Computed values

triclinic AgZn3InS5 (P1), antimony substituting for sulfur (Sb_S) (site 2 of 10), 1 in every 20 substituted; LDA; net magnetic moment of the simulation cell (spin only) 0.992 μ_B; largest on-site spin moment 0.452 μ_B
trigonal K3TiNb2O9 (P-3m1); rVV10; near-Fermi-level density of states (DOS, window half-width ≈ 0.4 eV) 0.379 states/eV per atom